r2SCAN+rVV10 gives the 180° domain wall on (10-10) in wurtzite InN (the zigzag inversion boundary IDB*, at -2% biaxial strain across the polar axis) (remark: one structure has almost no gap) a mean bond length of In (inside a domain) of 2.141 Å, a mean bond length of In (at the wall) of 2.134 Å and a mean bond length of In (at the moving wall's transition state) of 2.119 Å.

RPBE ΔSCF on r2SCAN+rVV10 geometries gives a C atom (in C8H10O2Ru; bonded to 3 H and C; one of 2 alike) of the adsorbed product of the step Ru(dmbd)(CO)3 → Ru(dmbd)(CO)2* + CO* (dmbd = 2,3-dimethylbutadiene) on bare Pt(111) (coverage 0.94 per nm²) (remark: its lab check passed, but had no case like this; the program warned about the relaxation's electronic state; the product may have lower forms) a core-level C 1s binding energy (from the Fermi level, calibrated to one measured line) of 284.14 eV.

PBEsol predicts that the (553) surface of Rh (space group Fm-3m) (unreconstructed, vicinal to (111)) (remark: not checked against measurements) has a surface energy of 2.70 J/m².

r²SCAN predicts that O interstitial in amorphous InGaZnO4 (at a site where it rests at charge 0 as a peroxide ion, with O bonded to In at 2.24 Å, In at 2.25 Å, In at 2.30 Å, and O bonded to Ga at 2.09 Å, Ga at 2.32 Å) (remark: a learned potential made the glass; not checked against measurements, and a related check on crystals missed; a single hole may be bound too weakly; one site in one model) has a transition level below conduction band (0/-1) of 0.76 eV, a transition level below conduction band (-1/-2) of 0.85 eV, a transition level above valence band (0/-1) of 0.49 eV and a transition level above valence band (-1/-2) of 0.40 eV.

r2SCAN+rVV10//rev-vdW-DF2 predicts that MoO2Cl2_ads + H_ads → MoO2Cl_ads + HCl_ads on Mo2N(001) (β phase, Mo/N-terminated) (remark: this method puts whole depositions too far uphill) has a reaction energy (each species adsorbed separately) of 2.49 eV.

ωB97M-V//ωB97X-D3(BJ) gives gaseous SiH(NHMe) (name: hydrido(methylamido)silicon) (remark: more diffuse functions might bind the anion more; the ion is at best metastable) a Si 3p share of the extra electron's orbital in the relaxed anion of 83 %, a N 2p share of the extra electron's orbital in the relaxed anion of 8 %, a share of the extra electron's orbital in the relaxed anion that lies outside the free atoms' occupied shells of 7 % and a root-mean-square radius of the extra electron's orbital in the relaxed anion of 2.4 Å.

r2SCAN+rVV10//rev-vdW-DF2 gives the reaction SiHI3* → SiI3* + H* on Si-terminated TiSi(210) (axes b < c < a) (remark: not checked against measurements; an adsorbate has partly split) a reaction energy (each species adsorbed separately) of -0.17 eV.

CCSD(T)//PBE0-D3(BJ) predicts that the gas-phase reaction RhCl(PF3)2 → Rh(PF3)2 + Cl (remark: not checked against measurements) has a bond dissociation enthalpy at 298 K of 364.5 kJ/mol.

RPBE//r2SCAN+rVV10 gives the reaction In-O-H* + Hf(NMe2)4 → In-O-Hf(NMe2)3* + HNMe2 (next cycle's ligand exchange; following O-H* + InMe3 → O-InMe2* + CH4 and then O-InMe2* + H2O → O-InMe(OH)* + CH4 and then O-InMe(OH)* + H2O → O-In(OH)2* + CH4; the grafted In is bonded to one O and one OH of the surface) on alpha-cristobalite SiO2 (101) surface, single silanol coverage 4.9 /nm² (1.63 nm² supercell) (remark: r2SCAN+rVV10 missed its lab check on barriers; a barrierless path may exist; a lower path may exist) an activation barrier (from the adsorbed state) of 0.23 eV, a transition-state energy (relative to the separated reactants) of -0.06 eV, a reverse barrier (from the adsorbed products) of 1.12 eV and an overall barrier (largest rise from any state to a later one, desorption included) of 0.35 eV.

r²SCAN predicts that migration of the Pd_Ni–V_Ni pair in MnP-type NiSi (space group #62) (path: the lowest for long-range travel) (remark: a rival form or path lies close; not checked against measurements) has a lowest principal value of the saddle's elastic dipole less the ground state's orientation average (positive if it expands the crystal) of 1.6 eV, a middle principal value of the saddle's elastic dipole less the ground state's orientation average (positive if it expands the crystal) of 5.5 eV and a highest principal value of the saddle's elastic dipole less the ground state's orientation average (positive if it expands the crystal) of 8.2 eV.

r²SCAN predicts that interstitial F at the coincidence interface of Si-terminated CoSi2(111) with N-terminated wurtzite AlN(000-1) (one solute atom per 1.10 nm², matched at 9:13 surface cells, rotated by 13.9°, AlN strained by 0.7% and 0.7%) (remark: not checked against measurements; an idealized interface, with no sites tried inside the AlN; a lower, rearranged form isn't counted; a lower, rearranged form on a fracture surface isn't counted; the conductor would break within itself first) has a free-surface segregation energy from an interstitial site in bulk CoSi2 (negative if bound) (solute on the CoSi2 fracture surface) of -4.43 eV.

RPBE on rescaled r2SCAN geometries predicts that the Cu-O pair (Cu on Al's site and interstitial O) in Al (space group Fm-3m) (108-site supercell, 2.17 Å apart, sharing no host neighbours, O beside 3 Al) (remark: not checked against measurements; takes r2SCAN's k-mesh correction, which is too large for this functional) has a binding energy (positive if they attract) of -0.248 eV.

r2SCAN+rVV10 predicts that a C atom (in CO2; bonded to 2 O, and to Si of the surface) of reacted CO2 (inserted into a surface Si-Si bond) on H-terminated Si(100)-(2×1) (one H per dimer atom) (surface concentration Γ = 0.85 nm⁻²) (remark: other products may be lower) has a shortest bond length C-O of 1.20 Å, a longest bond length C-O of 1.36 Å, a bond length C-Si (to the surface) of 1.94 Å and a height above the adsorbate-free surface's top heavy atom of 1.5 Å.

r²SCAN predicts that a Ga atom (bonded to 4 O; to 5 O without the defect; 2.32 Å from the defect) at an O vacancy (charge +2; the missing O was bonded to 3 Ga; nearest metals Ga at 2.3 Å, Ga at 2.6 Å, Ga at 2.8 Å, Ga at 2.8 Å and Zn at 2.9 Å) in a-InGaZnO (In:Ga:Zn = 1:3:2) (remark: not checked against measurements; a learned potential made the glass; without the cell's charged background, about 0.2 eV higher per unit of positive charge; with the core hole its sign may differ) has an initial-state Ga 1s binding-energy shift (relative to its element's mean in the defect-free film) of -0.10 eV and an initial-state Ga 1s binding-energy shift (relative to the same atom without the defect) of 0.16 eV.

scalar-relativistic CCSD(T) gives an isolated neutral F–Re atom pair (lowest-energy state found, with respect to the isolated atoms) (remark: not checked against measurements; lacks spin-orbit coupling, which matters here) an interaction energy (0.8 Å apart) of 165.0 eV, an interaction energy (0.9 Å apart) of 95.44 eV, an interaction energy (1 Å apart) of 55.58 eV, an interaction energy (1.1 Å apart) of 31.68 eV, an interaction energy (1.2 Å apart) of 17.11 eV and an interaction energy (1.3 Å apart) of 8.324 eV.

rev-vdW-DF2 on r2SCAN+rVV10 geometries gives single Nb atom on freestanding graphene with a divacancy whose 4 edge carbons each bind a single H (remark: not checked against measurements; a trap on the path costs more to leave; leaving the opening costs more) a barrier to pass through the sheet from where it lands of 0.98 eV.

PBEsol gives anatase-type TiO2 with Te occupying 1 of the Ti sites in 8 formula units (stress-free, space group Cm) (remark: not checked against measurements) a lowest zone-center optical phonon (24-atom cell, no LO-TO splitting) of 50 cm-1 and a highest zone-center optical phonon (24-atom cell, no LO-TO splitting) of 786 cm-1.

rev-vdW-DF2 predicts that BCl3* → BCl2* + Cl* on Mo(110) (remark: not checked against measurements) has a reaction energy (each species adsorbed separately) of -0.98 eV.

PBE0-D3(BJ)//ωB97X-D3(BJ) gives the gas-phase bond fission of AgCl(N2) yielding Ag(N2) + Cl (remark: not checked against measurements; a ligand is only loosely held, with no true bond) a bond dissociation energy at 0 K of 3.63 eV.

scalar-relativistic r2SCAN predicts that an isolated neutral Al–Ni atom pair (lowest electronic state found, unrestricted calculation) has a net number of unpaired spins (1.2 Å apart) of 1, a net number of unpaired spins (1.3 Å apart) of 1, a net number of unpaired spins (1.4 Å apart) of 1, a net number of unpaired spins (1.5 Å apart) of 1, a net number of unpaired spins (1.6 Å apart) of 1 and a net number of unpaired spins (1.8 Å apart) of 1.

harmonic transition-state theory on rev-vdW-DF2 predicts that the RuCl(CO)* fragmentation step giving RuCl* + CO* on an Ru(0001) slab (remark: this method missed its lab check on barriers) has a log10 of the forward rate constant in s⁻¹ (200 °C) of 7.9, a log10 of the forward rate constant in s⁻¹ (300 °C) of 8.9, a log10 of the forward rate constant in s⁻¹ (400 °C) of 9.5 and a log10 of the backward rate constant in s⁻¹ (300 °C, per site at unit coverages) of 8.6.

r²SCAN gives an O atom (bonded to 4 Zn; to 3 Zn without the defect; 2.99 Å from the defect) at an O vacancy holding one H (charge -1; as H on metal; the missing O was bonded to 1 In, 2 Ga and 1 Zn; nearest metals Zn at 1.8 Å, In at 2.2 Å, Ga at 2.4 Å, Ga at 3.1 Å and Zn at 3.4 Å) in a-InGaZnO (In:Ga:Zn = 1:2:1) (remark: such values missed their lab check; a learned potential made the glass; it may ionize in a larger cell; metals trap two of the electrons, and in HSE06 such forms are almost never as stable as charge +1; the sign means little, as η is near 1) a quadrupole coupling C_Q of ¹⁷O of 1.85 MHz and a field-gradient asymmetry η of 0.92.

LDA predicts that the perovskite polymorph of SrTiO3 ((001) film clamped to the lattice of BaSnO3, space group Ima2, pseudocubic axes a ≤ b, single domain at 0 K and fixed strain) (remark: the same calculation in r2SCAN+rVV10 missed its lab check; the cell is polar, so this may be a frozen ferroelectric's response; omits the quantum motion that keeps real SrTiO3 non-polar) has a permittivity between fields of ±1 MV/cm (normal to the film) of 34.9, a polarization induced by 1 MV/cm (normal to the film) of 3.00 μC/cm² and an energy density stored at 1 MV/cm (normal to the film) of 1.50 J/cm³.

PBEsol on HSE06 geometries gives a vacancy of Hf in monoclinic HfO2 (space group P21/c) (charge -3, spin 1/2, about C1 symmetry, nucleus: Hf with 7 O at 2.06 to 2.22 Å, 3.17 Å from the atom with the most spin) (remark: this charge is never the stable one; the isotropic part lacks core polarization) an isotropic ¹⁷⁷Hf hyperfine coupling a of -4.16 MHz and an axial ¹⁷⁷Hf hyperfine coupling b (A∥ = a + 2b) of -0.14 MHz.

RPBE//r2SCAN+rVV10 gives the reaction MoOF4 → MoF4* + O* on pristine Co(0001) (surface cell area 0.84 nm²) (remark: r2SCAN+rVV10 missed its lab check on barriers; a higher saddle may lie on the way; a lower path may exist; a structure isn't fully relaxed; the adsorbed molecule has a nearly broken bond) an activation barrier (from the adsorbed state) of 0.67 eV.

r2SCAN-D4//ωB97X-D3(BJ) predicts that the gas-phase dissociative electron attachment e⁻ + BOI → BI + O⁻ (remark: not checked against measurements) has a thermochemical threshold energy at 0 K of 7.14 eV.

transition-state theory with Eckart tunneling on PBE0-D3(BJ)//ωB97X-D3(BJ) predicts that the insertion channel of the gas-phase GeH2 + SiH4 reaction leading to GeH3SiH3 (remark: the same calculation in ωB97M-V missed its lab check on rates; overstated, as the saddle lies below the reactants; may be far slower at low pressure) has a log10 of the rate constant in cm³ molecule⁻¹ s⁻¹ (100 °C, high-pressure limit) of -9.3, a log10 of the rate constant in cm³ molecule⁻¹ s⁻¹ (200 °C, high-pressure limit) of -9.4, a log10 of the rate constant in cm³ molecule⁻¹ s⁻¹ (300 °C, high-pressure limit) of -9.5 and a log10 of the rate constant in cm³ molecule⁻¹ s⁻¹ (400 °C, high-pressure limit) of -9.7.

r2SCAN+rVV10 predicts that polar orthorhombic (Pca21) HfO2 with Ba on 6.25% of the cation sites and compensating vacancies on 3.12% of the O sites (at zero stress, single quasirandom Hf30Ba2O62 supercell without domain walls, tensor axes: 1 long axis, 3 along P (P = 0 in fluorite)) has a clamped-ion piezoelectric constant e33 of 0.53 C/m², an internal-strain part of the piezoelectric constant e33 of -2.01 C/m² and a clamped-ion elastic constant C33 of 420 GPa.

CCSD(T) with measured sublimation enthalpies and rev-vdW-DF2's formation energy of the solid gives the reaction 3 RhCl(PF3)2(g) + 11/2 SiH3N(CH3)2(g) → Rh3Si4(s) + 6 PF3(g) + 11/2 CH3NCH2(g) + 3/2 SiCl2(g) + 11 H2(g) a reaction enthalpy at 298 K of 0.55 eV.

one-shot HSE06 on r2SCAN+rVV10 orbitals and geometries gives an unsupported 2-cation-layer Hf0.5Zr0.5O2 (111) slab cleaved from the monoclinic P21/c phase (alternating Hf and Zr planes, bare surfaces) (remark: not checked against measurements) a surface energy (mean of both faces) of 1.27 J/m² and an energy relative to the bulk monoclinic (P21/c) phase of 971.4 meV per cation.

r2SCAN with HSE06 band edges gives W on Al's site in Al7BN8 (space group Cm) (an ordered alloy, on the 4b site with 4 N neighbours at a mean 1.90 Å, in the growth that favours it most, with chemical potentials relative to the elements of 0 eV for W and -2.23 eV for Al) (remark: the host itself is unstable; the chemical potentials are unsure; not checked against measurements) a formation energy with Fermi level at valence band top (charge +2) of -2.67 eV, a formation energy with Fermi level at valence band top (charge +1) of 0.03 eV, a formation energy with Fermi level at valence band top (charge 0) of 3.56 eV, a formation energy with Fermi level at valence band top (charge -1) of 7.46 eV, a formation energy with Fermi level at valence band top (charge -2) of 12.14 eV and a formation energy with Fermi level in mid gap of 2.42 eV.

HSE06 gives interstitial O in alpha-Al2O3 (space group R-3c) (net spin 2 μB at charge +2 and 1 μB at charge +1) (remark: the same atoms are lower as another defect; the spin is unsure; such barriers missed their lab check, and real ones can be far lower) a classical capture barrier from the configuration-coordinate curves (hole capture at charge +1) of 0.28 eV.